α-cristobalite SiO$_{2}$(101) surface with 4.9 single silanols/nm², etch step (*O)SiF3 + HF(g) + MeOH(g) → *OH + CH3OH(g) + SiF4(g) (HF breaking the last Si-O back bond, with MeOH as the proton's relay; once the site has reacted with 2 HF), periodic slab with a lateral area of 1.63 nm² | r2SCAN+rVV10 | product O-H bond length (new bond): 0.96 angstrom